B2NP (space group P3m1) (+0.75% biaxial strain in the (0001) plane) was studied in DFT (PBEsol), where its average volume per atom equals 8.8 Å³/atom. RuMoCSi (space group P3m1) was studied in r2SCAN meta-GGA, where its average volume per atom equals 12.1 Å³/atom.